Computed values

Calculations on the (100) surface of GaAlN2 (space group Pmn21) (4.7 Å film) with HSE06@PBE yield an ionization potential (IP) of 6.3 eV.

With PBEsol, we obtain for the AlGaSe3(010) surface (space group Cc, No. 9) (6.8 Å thick film) an ionization potential (IP) of 5.7 eV.